- α-quartz SiO$_{2}$(10-10) with a vicinal silanol density of 7.6 nm⁻², etch step (*O)2Si(OH)2 + H2O(g) → (*O)Si(OH)3 + *OH (H2O breaking the Si-O back bond; once the site has reacted with 1 H2O), 1.31 nm² cell: r2SCAN+rVV10 E$_{HOMO}$ − E$_{vac}$ of the slab before reaction -8.52 eV, energy of the lowest unoccupied state of the initial slab, referenced to vacuum -2.19 eV, Δμ$_{⊥}$ per cell (initial surface → TS, outward positive) 0.38 e Å